Computed values

When Na3Zr12C8O8 in R-3m is calculated with GGA-PBEsol, the computed bandgap energy is 0.0 eV.

When K3MoO4(OH) in Pnma, #62 is calculated with HSE, the ΔEf is -1.9 eV atom⁻¹.

We ran r²SCAN on the (0001) facet of aluminum vanadium nitride (Al38VN39) in P31m, #157 and found that its surface energy σ is 2.3 J/m2.

We ran r²SCAN on the (110) surface of AgMg8Cd7Te16 in Pm and found that its surface energy σ is 0.3 J/m2.

We ran G0W0@r2SCAN on BiZn7O3F13 in P21/m, #11 and found that its computed electronic energy gap Eg in the G0W0 approximation is 2.82 eV.

We ran r²SCAN on the neutral nitrogen vacancy (V_N) in scandium molybdenum nitride (Sc3Mo4N8) in P63/mmc, #194 (N-rich) and found that its E_f is 1.5 eV.

When nickel silicide (Ni7Si16) in Fm-3m, #225 (without spin polarization) is calculated with r²SCAN, the volumetric mass density is 4.67 g/cc, the crystal binding energy relative to isolated atoms is 4.92 eV atom⁻¹ and the DOS at the Fermi level is 0.28 per eV per atom.

We ran r2SCAN+U on T′-phase lanthanum copper oxide and found that its incompressibility is 139 GPa. Experiment gives La2CuO4 (orthorhombic, Cmce) a bulk modulus of 112.5 GPa (single crystal, 297 K, from single-crystal elastic constants, resonant ultrasound).

When the (113) surface of CaYHf8C3N7 in P2/m is calculated with RPBE, the ΔE_N (RPBE) is 0.09 eV.

We ran GGA-PBEsol on zirconium tantalum carbide (Zr3Ta3C) in Fd-3m, #227 and found that its ΔEf is -0.2 eV atom⁻¹.

We ran r²SCAN on tungsten iridium platinum carbide (W8Ir2PtC7) in P-6m2, #187 and found that its volumetric mass density is 17.14 g/cc, its crystal binding energy relative to isolated atoms is 7.76 eV atom⁻¹ and its DOS at the Fermi level is 0.26 per eV per atom.

We ran r²SCAN on a (100)-oriented TaWSi3P surface in Amm2, #38 and found that its surface energy σ is 2.0 J/m2.

When Sr2LaAl3Sn2O12 in I41/acd, #142 is calculated with r2SCAN+rVV10, the net spin moment is 0.0 μB per atom.

We ran r²SCAN on calcium nickel silicide (Ca2NiSi3) in Fddd, #70 and found that its volumetric mass density is 3.11 g/cc, its energy relative to competing phases is 7 meV per atom, its crystal binding energy relative to isolated atoms is 4.41 eV atom⁻¹ and its DOS at the Fermi level is 0.40 per eV per atom.

We ran r²SCAN on the (115) facet of magnesium platinum germanide (Mg3Pt5Ge) in P4/nmm, #129 and found that its work function φ is 4.6 eV.

When La2RhO4 in I4/mmm is calculated with r²SCAN, the volumetric mass density is 7.30 g/cc, the energy relative to competing phases is 270 meV per atom, the crystal binding energy relative to isolated atoms is 6.14 eV atom⁻¹ and the DOS at the Fermi level is 0.10 per eV per atom.

We ran r²SCAN on the (10-11) facet of LaSi2 (lanthanum disilicide) in P6/mmm, #191 and found that its surface energy σ is 0.7 J/m2.

We ran r²SCAN on Ag5CuV2O8 in P1 and found that its incompressibility is 71 GPa.

We ran r²SCAN on barium strontium tungsten oxide (Ba2SrWO6) in C2/m, #12 and found that its cell volume per atom is 16 Å³/atom.

When Ca2Nb2O7 in Fd-3m (ion: Cu, by: interstitial, directions: 1) is calculated with a search for hops corrected in HSE06 (with a learned potential, which alone relaxed some or all structures), the HSE06-calculated migration energy Em of Cu_i along the easiest route is 1.74 eV.

When the neutral oxygen vacancy (V_O) in inverse spinel nickel aluminum oxide in P4122, #91 is calculated with r2SCAN+U, the change in total cell magnetization due to one vacancy is 0.00 Bohr magnetons.

We ran r2SCAN+rVV10 on Zn2Al3Sb3Te2 in Imm2, #44 and found that its ΔEf is -0.3 eV atom⁻¹.

When titanium vanadium carbide (Ti2V4C5) in P3112, #151 is calculated with r²SCAN, the computed bandgap energy is 0.0 eV.

When B2TeO6 in P-1, #2 (scheme: MBD, parts: layers) is calculated with HSE06 without dispersion (on r2SCAN+D4's structures), the HSE06 exfoliation energy without dispersion correction is -2.0 meV/Å².

When Ta3Ge2C2 in P-3m1, #164 is calculated with r²SCAN, the ΔEf is -0.4 eV atom⁻¹.

When Ti3WGe4Sb4 in P4mm, #99 is calculated with r²SCAN, the ΔEf is -0.3 eV atom⁻¹.

We ran r²SCAN on Ba4Ag3Si20 in P-43n and found that its cell volume per atom is 21 Å³/atom.

When palladium copper sulfide (Pd3Cu2S) in P4132, #213 is calculated with r²SCAN, the volumetric mass density is 8.97 g/cc, the energy relative to competing phases is 166 meV per atom, the crystal binding energy relative to isolated atoms is 3.91 eV atom⁻¹ and the DOS at the Fermi level is 0.44 per eV per atom.

We ran r²SCAN on RbSc4Zr2B10O2 in P-6m2, #187 and found that its net spin moment is 0.0 μB per atom.

We ran r²SCAN on a (120)-oriented perovskite cadmium titanium oxide surface in Pnma, #62 and found that its surface energy σ is 1.0 J/m2.

When AlGe2Se in P63/mmc, #194 is calculated with r2SCAN+rVV10, the ΔEf is -0.4 eV atom⁻¹.

When ScZr3C2NHF in R3m, #160 is calculated with r²SCAN, the modulus of rigidity is 117 GPa and the elastic modulus is 283 GPa.